At the DFT-LDA level, MgRuIn (Pmmm) shows an average DOS within approximately ±0.2 eV of the Fermi level of 0.664 states/eV per atom and a ⟨v$_F$⟩ of 4.305 10⁵ m/s.

According to r²SCAN+rVV10, Sn$_2$CdI$_6$ (C2/m, no. 12) (uniaxially strained by +0.5% along [100]) has a frequency of the lowest Γ-point optical mode (negative values denote imaginary frequencies) of 20.75 cm^-1.

At the EAM (force field) level, Mo$_4$W$_5$ (I4/mmm, no. 139) (at p = 2.5 GPa) (remark: without LO-TO splitting) shows a maximum zone-center phonon frequency (no LO-TO splitting) of 256 cm^-1.

According to DFT (PBEsol), Sn$_3$Ba$_2$O$_8$ (C2/m, no. 12) (+1.5% biaxial (001) strain at constant perpendicular cell length) (remark: without LO-TO splitting) has a maximum zone-center phonon frequency (no LO-TO splitting) of 577 cm^-1.

According to HSE06 hybrid DFT, GaCdAsSe (R3m, no. 160) has a frequency of the lowest Γ-point optical mode (negative values denote imaginary frequencies) of 47.83 cm^-1.

At the DFT (PBEsol) level, HfZr3P4 (Pm-3m) shows an average volume per atom of 17.8 Å³/atom.

According to vdW-DF-cx, B1 CdSe (+2.4% biaxial (110) strain at constant perpendicular cell length) has a frequency of the lowest Γ-point optical mode (negative values denote imaginary frequencies) of 69.56 cm^-1.

At the DFT (PBEsol) level, GaBa$_2$O$_3$Br (P4/nmm, no. 129) (remark: without LO-TO splitting) shows a maximum zone-center phonon frequency (no LO-TO splitting) of 592 cm^-1.